Crystal; Space group; Method; Width of hyperbolic range [eV]; Mean interband ε2 from 800 to 2500 nm
CoRh4Pt; P4/mmm; DFT (r2SCAN); 0.00; 86